cubic Zr6RhSn [Pm-3] by r²SCAN → E_form -0.36 eV per atom
monoclinic MgTa6C3S6 [C2/m] by r²SCAN → E_form -1.13 eV per atom
triclinic BrCl3F4 [P-1] by r²SCAN+rVV10 → E_form -0.57 eV per atom
orthorhombic Tl2Cu2SnS4 [Ibam] by r²SCAN → E_form -0.41 eV per atom
monoclinic Pa2Np2S7 [Cm] by r²SCAN → E_form -2.03 eV per atom
tetragonal NbCo2Rh [P4/mmm] by r²SCAN → E_form -0.20 eV per atom
orthorhombic TaNbAuZn [Cmm2] by r²SCAN → E_form -0.11 eV per atom
monoclinic KMgNiCl6 [C2] by r²SCAN+U+rVV10 → E_form -1.48 eV per atom
Ag3Zn7 [C2/m] by r²SCAN → E_form -0.01 eV per atom
MnTi4S8 [P-3m1] by r²SCAN+rVV10 → E_form -1.46 eV per atom
monoclinic NaYbFeO3 [C2/m] by r²SCAN+U → E_form -2.39 eV per atom
tetragonal FrCa2Ta3O10 [P4/mmm] by r²SCAN → E_form -3.14 eV per atom
tetragonal YScAl2 [P4/mmm] by r²SCAN → E_form -0.45 eV per atom
triclinic CsPuBr2Cl6 [P-1] by r²SCAN+U → E_form -1.47 eV per atom
tetragonal CsTlGeBr4 [I4mm] by r²SCAN+rVV10 → E_form -1.10 eV per atom
tetragonal Y2PdCu3Ga4 [P-4m2] by r²SCAN → E_form -0.57 eV per atom
Ti3Ta2Al3 [Immm] by r²SCAN → E_form -0.32 eV per atom
rhombohedral Fr2Cu3ZrF12 [R-3m] by r²SCAN → E_form -2.75 eV per atom
cubic Cs4PbSn3Cl12 [Im-3m] by r²SCAN+rVV10 → E_form -1.72 eV per atom
hexagonal Na3La9O3(BO3)8 [P-62m] by r²SCAN → E_form -3.22 eV per atom
monoclinic NbBrCl3 [C2/m] by r²SCAN+rVV10 → E_form -1.48 eV per atom
orthorhombic Sr2Co5B4 [Fmmm] by r²SCAN → E_form -0.15 eV per atom
orthorhombic RuIr2Sn7 [Fmm2] by r²SCAN → E_form -0.24 eV per atom
triclinic C6H11ClNO2Rh [P-1] by r²SCAN+rVV10 → E_form -0.36 eV per atom
Ba2PdPt3Ge4 [P-4m2] by r²SCAN → E_form -0.79 eV per atom
tetragonal MnCoAl2 [P4/mmm] by r²SCAN → E_form -0.37 eV per atom
orthorhombic Pt2Cu3Au3 [Immm] by r²SCAN → E_form -0.06 eV per atom
monoclinic RbSrTaSe4 [P21/m] by r²SCAN+rVV10 → E_form -1.49 eV per atom
trigonal MnPaAsO6 [P-31c] by r²SCAN+U → E_form -2.41 eV per atom
hexagonal BaCdOTe [P63mc] by r²SCAN+rVV10 → E_form -1.76 eV per atom
cubic PdBiSb [P213] by r²SCAN → E_form -0.26 eV per atom
orthorhombic CH5N3 [P212121] by r²SCAN+rVV10 → E_form -0.20 eV per atom